Simulation summary

Q: What does transition-state theory on r²SCAN+rVV10 give for the etch step (*Si)2(*SiH)GeF + HF(g) + H2O(g) → (*Si)(*SiH)GeF2 + *SiH + H2O(g) (HF breaking the Ge-Si back bond, with H2O as the proton's relay) on Si0.5Ge0.5(100)-2×1 capped with one H per dimer atom (at a site where one Ge atom starts bonded to F at 1.76, Si at 2.40, Si at 2.41, Si at 2.45 Å, 1.22 nm² cell) (remark: this method missed its lab check on barriers; one random arrangement of the alloy; other bonds change too)?
A: The log10 of the surface reaction rate constant in s⁻¹ at 25 °C, from the adsorbed state is -15.5, the log10 of the surface reaction rate constant in s⁻¹ at 250 °C, from the adsorbed state is -3.9 and the log10 of the surface reaction rate constant in s⁻¹ at 600 °C, from the adsorbed state is 2.3.

Q: What does transition-state theory on ωB97M-V//r²SCAN+rVV10 give for the reaction Si-H* + Hf(OMe)4 → Si-Hf(OMe)3* + MeOH (ligand exchange on a hydrogen-ended surface) on Si(100)-2×1 with both atoms of every dimer capped by a single H (1.18 nm² cell) (remark: not checked against measurements; the products lie above the transition state)?
A: The log10 of the surface reaction rate constant in s⁻¹, starting from the adsorbed state, at 100 °C is -5.0, the log10 of the surface reaction rate constant in s⁻¹, starting from the adsorbed state, at 200 °C is -1.2, the log10 of the surface reaction rate constant in s⁻¹, starting from the adsorbed state, at 300 °C is 1.2 and the log10 of the surface reaction rate constant in s⁻¹, starting from the adsorbed state, at 400 °C is 3.0.

Q: What does transition-state theory on HSE06-D3(BJ)//r²SCAN+rVV10 give for the reaction Y-O-H* + Hf(NMe2)4 → Y-O-Hf(NMe2)3* + HNMe2 (next cycle's ligand exchange; following O-H* + YCp3 → O-Y(C5H5)2* + CpH and then O-Y(C5H5)2* + H2O → O-Y(C5H5)(OH)* + CpH and then O-Y(C5H5)(OH)* + H2O → O-Y(OH)2* + CpH; the grafted Y is bonded to three O and one OH of the surface) on α-cristobalite SiO2(101) with 4.9 single silanols per nm² (1.63 nm² cell) (remark: r2SCAN+rVV10 missed its lab check on barriers; a barrierless path may exist; a lower path may exist; a surface group had already gained or lost an atom, unlike in the equation; the reference surface relaxed to a lower form; the starting fragment isn't quite the equation's)?
A: The log10 of the surface reaction rate constant in s⁻¹, starting from the adsorbed state, at 100 °C is 10.3, the log10 of the surface reaction rate constant in s⁻¹, starting from the adsorbed state, at 200 °C is 10.8, the log10 of the surface reaction rate constant in s⁻¹, starting from the adsorbed state, at 300 °C is 11.1 and the log10 of the surface reaction rate constant in s⁻¹, starting from the adsorbed state, at 400 °C is 11.3.